Simulation summary

## Be2ZnSe3 in No. 9
hybrid DFT (HSE06) results
calculated widest gap in the density of states around E_F: 3.562 eV
calculated electronic gap between occupied and empty levels: 3.562 eV